{"formula": "[InBr(H₂O)₅]²⁺ in aqueous solution", "case": "octahedral, singlet", "xc": "B3LYP-D4/C-PCM with no outer waters", "internuclear distance of the In–Br bond [Å]": 2.543, "In–OH2 bond length [Å]": 2.237}